Calculated properties

wurtzite GaN (P63mc), Fe on Ga's site next to interstitial N, charge +1, spin 5/2, about C1 symmetry, nucleus: Ga with 4 N at 1.94 to 1.95 Å, 3.16 Å from the atom with the most spin | DD-PBE0 on HSE06 geometries (remark: a state with opposed spins is lower; not HSE06's ground state; the isotropic part lacks core polarization) | Fermi contact term for ⁶⁹Ga 6.59 MHz | ⁶⁹Ga anisotropic hyperfine parameter b (A∥ = a + 2b) 0.96 MHz
near-interface oxygen interstitial in Al2O3/4H-SiC(0001), 0.4 Å into the amorphous Al2O3 from interface 2, the C face, (000-1), of 4H-SiC against Al2O3, bonded to 1 Al + 1 C at charge +1, bonded to 1 Al + 1 C at charge 0, Fermi level at the VBM of 4H-SiC, against O2 molecules | HSE (remark: one site in one model; not checked against measurements) | defect formation energy in charge state +1 -1.43 eV | defect formation energy in charge state 0 -1.34 eV
wurtzite AlN, Ca–Mg defect pair (Ca_Al–Mg_Al), charge 0, spin 1, about Cs symmetry, nucleus: Al with 4 N at 1.87 to 1.88 Å, 4.86 Å from the atom with the most spin, mean of 2 alike | DD-PBE0 on HSE06 geometries (remark: the ground state is unsure; the isotropic part lacks core polarization) | isotropic hyperfine parameter a for ²⁷Al -13.9 MHz | b(²⁷Al) = (A∥ − A_iso)/2 0.47 MHz
pristine NiSi(010) in the Pnma setting with b as the smallest lattice parameter, surface Ni atom (bonded to 4 Si, and to Cl of the adsorbate; 0.2 Å above the adsorbate-free surface's top heavy atom) beside intact adsorbed AlMeCl2, at a coverage of 0.89/nm² | PBEsol ΔSCF on r²SCAN+rVV10 geometries (remark: its lab check passed, but had no case like this; the thin slab distorts; the surface is metastable, as it has a lower form; its calibration, in a metal, may not carry over; at best metastable, as a reacted form is lower) | Ni 2p3/2 binding energy (referenced to the Fermi level, calibrated to one measured line) 852.85 eV
amorphous 1:1:2 indium-gallium-zinc oxide, O atom (bonded to 1 In, 1 Ga and 1 Zn; 2.86 Å from the defect) at an O vacancy holding one H (charge -1; as H on metal; the missing O was bonded to 1 In, 1 Ga and 2 Zn; nearest metals In at 2.0 Å, Zn at 2.0 Å, Zn at 2.1 Å, Ga at 2.2 Å and Zn at 3.4 Å) | r²SCAN (remark: not checked against measurements; a learned potential made the glass; metals trap two of the electrons, and in HSE06 such forms are almost never as stable as charge +1; without the cell's charged background, about 0.2 eV higher per unit of positive charge; with the core hole its sign may differ) | O 1s binding energy shift in the initial-state approximation, relative to the O mean in the pristine film -0.26 eV | initial-state O 1s core-level binding energy shift relative to the same atom in the defect-free structure -0.41 eV
monoclinic O2Zr, F–F defect pair (F_O–F_i), charge -1, spin 1/2, on the O site with 3 Zr at a mean 2.09 Å, about C1 symmetry, nucleus: Zr with 6 O at 2.03 to 2.30 Å and 1 F at 2.34 Å, 3.42 Å from the atom with the most spin | PBEsol on HSE06 geometries | spin density integrated over the atom's Voronoi cell 0.045 electrons
gaseous NiCl2(NMe3), name: dichloro(trimethylamine)nickel | G0W0@ωB97X-D3(BJ)//ωB97X-D3(BJ) (remark: not checked against measurements) | EB of occupied level 31 (numbered from the HOMO, degenerate levels grouped) 24.0 eV | EB of occupied level 32 (numbered from the HOMO, degenerate levels grouped) 30.1 eV
clean W(110), one impact of a neutral 50 eV Ar atom, projectile launched 75° from the normal, aimed to miss one top-layer tungsten atom by 1.83 Å and another by 1.43 Å, 0 K substrate, depths taken from the highest host atom, negative above it | r²SCAN molecular dynamics (remark: one trajectory, not a mean) | increase in potential energy at t = 0.8 fs -0.03 eV | increase in potential energy at t = 5 fs -0.03 eV | increase in potential energy at t = 9.2 fs -0.02 eV | increase in potential energy at t = 13.4 fs -0.02 eV | increase in potential energy at t = 17.6 fs -0.01 eV | increase in potential energy at t = 21.8 fs 0.00 eV
non-crystalline HfO2 layer over a non-crystalline In2O3 underlayer, Hf atom (bonded to 6 O at 2.01 to 2.60 Å; 2.4 Å from the defect's centre; 0.6 Å into the amorphous HfO2 from the interface) at an O vacancy (charge +2; at the interface) in a stack | HSE (remark: one small model of the interface; includes a wider rearrangement of the stack) | ground-state IAO charge of Hf 1.62 e
Pca2_1 Hf0.5Zr0.5O2 (010) slab in vacuum (6 cation layers), polar c axis, alternating Hf and Zr planes, under +3% biaxial strain, clean surfaces | r²SCAN on r²SCAN+rVV10 geometries (remark: not checked against measurements; it may have no barrier to the lower form; only metastable) | surface energy σ (mean of both faces, relative to the equally strained crystal) 1.81 J m-2 | E − E_bulk(monoclinic P21/c, unstrained) 641.5 meV per cation | absolute value of the vacuum-level discontinuity across the film 0.00 eV
La/V co-substituted anatase TiO2 with 1 La and 1 V on the Ti sublattice per 16 f.u., minimum-energy configuration among those examined, no residual stress, sp. gr. P1, anatase parent-cell axes (a ≤ b), monodomain at constant strain and 0 K | r²SCAN+rVV10 with PBEsol's Born charges and ε∞ (remark: this method missed its lab check; the cell is polar, so this may be a frozen ferroelectric's response) | min. principal dielectric constant (static) 29.4 | intermediate principal static relative permittivity 45.4 | largest eigenvalue of the static dielectric tensor 54.7
Al3As4In (P-43m), B interstitial, chemically ordered alloy | G0W0 from r²SCAN + r²SCAN relaxation energies (remark: a lower state may be missing; a charge may not be stable; not converged with the cell's size; not checked against measurements) | charge-state transition level (1+/0) referenced to the VBM 1.65 eV | acceptor ionization energy (0/1-) 1.56 eV